With DFT (r2SCAN), we obtain for Au₃Cu₄YO₁₂ (space group Im3̄, #204) a volume of 10.3 Å³ per atom.